DFT results

When a nearest-neighbor Cl_{O}–V_{Al} pair in α-aluminium oxide (charge -1, spin 1/2, about C1 symmetry, nucleus: Al with 6 O at 1.85 to 1.97 Å, 4.0 Å from the atom with the most spin) is calculated with HSE, the e²qQ/h of ²⁷Al is 2.22 MHz, the quadrupolar asymmetry parameter ηQ is 0.74, the net unpaired spin inside the atomic Voronoi polyhedron is 0.005 electrons, the s-orbital spin population in the atom's PAW sphere is 0.001 electrons, the PAW-sphere p spin population of the atom is 0.002 electrons and the Nd↑ − Nd↓ in the atom's PAW sphere is 0.002 electrons.